[HSE06 with spin-orbit coupling] PdNaCsP2 [Cmcm]: calculated band gap = 1.4 eV
[DFT-HSE06] NbTiLuO6 [R3]: calculated band gap = 4.7 eV
[DFT-r2SCAN] PtMgCa [Pnma]: calculated band gap = 0.0 eV
[DD-r2SCANH with spin-orbit coupling] rock-salt AgCl [Fm-3m]: calculated band gap = 3.2 eV; vs observed: band gap 3.2 eV (indirect)
[DFT-r2SCAN] Li2BeH4 (lithium tetrahydroberyllate) [Pc], without spin polarization: calculated band gap = 4.9 eV
[DFT-r2SCAN] YMoGe [P4/nmm]: calculated band gap = 0.0 eV
[G0W0 with spin-orbit coupling] Hg3SeO10Te2 [P2_1]: calculated band gap = 3.9 eV
[DFT-r2SCAN] Zn2Cu3Li [P-62m]: calculated band gap = 0.0 eV
[HSE06+D3] ordered In0.5Ga0.5Te [R3m]: calculated band gap = 0.6 eV
[DFT-r2SCAN] CaPbTi2O6 [Cmc21]: calculated band gap = 1.8 eV
[DFT-r2SCAN] Li2GeS3 (lithium metathiogermanate) [C2/m]: calculated band gap = 1.4 eV
[r2SCANh] Cs4Cu2PdS6 [P-1]: calculated band gap = 1.9 eV